| compound | system | method | remark | net Bader charge on the molecule [e] | separation of the bonded atoms in the molecule [Å] | maximum atomic displacement of the glass [Å] | strain energy stored in the glass [eV] |
|---|---|---|---|---|---|---|---|
| compacted SiO2 glass | one HF molecule, at one cell's lowest site, centred 2.58 Å from the nearest atom of the undisturbed glass, closest contact H to O 1.66 Å, at rest | r2SCAN+rVV10 | the glass is a bond-switching model | -0.04 | 0.954 | 0.05 | 0.07 |